Formula, Symmetry, System, Theory, Remark, Result, experimental value
Sr3Hg2, P4/mbm, "neutral Sr vacancy (4-fold site), 30-atom cell", PBE, -, mean outward shift of the defect site's first shell of neighbours 0.189 Å; largest shift of a host atom 0.219 Å, -
CoNi3Si8, Pmmm, "As substituting for Si (next to 2 Co, 2 Ni and 6 Si), 12.5% As", PBEsol, -, density of states within about 0.4 eV of the Fermi level 0.283 states/eV per atom, -
Ag2LiZn, P4/mmm, -, PBEsol, -, volume 14.9 Å³ per atom, -
SrHf3O6, R3m, -, PBE, -, lattice constant a 12.31 Å; lattice constant c 3.083 Å; density 8.854 g/cm³; mean distance to the nearest neighbour 2.117 Å; mean distance from Sr to its 6 nearest neighbours 2.618 Å, -
TaNbAs2, Imm2, "(010) surface, 5.2 Å film", PBEsol, -, computed band gap 0.00 eV, -
AlCu, R-3m, "(10-11) surface, 9.6 Å film", rev-vdW-DF2, doubtful: it includes the strain energy of another functional's geometry, surface energy 1.10 J/m², -
bcc molybdenum(111) surface, -, 7.3 Å film, LDA (VWN), doubtful: it includes the strain energy of another functional's geometry, surface energy 3.56 J/m², Mo (Im-3m): mean surface energy 2.6 J/m²
LiGaSe2, R3m, "(11-20) surface, 4.1 Å film", r2SCAN+D3(BJ), -, ionization energy 6.56 eV, -